DFT results

Compound, Symmetry, Case, Method, Computed band gap [eV], lab value
rock-salt GeS, Fm-3m, -, r2SCAN+rVV10, 0.00, GeS (Pnma): band gap = 1.77 eV (298 K)
ordered Mg₀.₇₅Zn₀.₂₅O, C2/m, C2/m order with 46% unlike pairs, RPBE, 2.70, -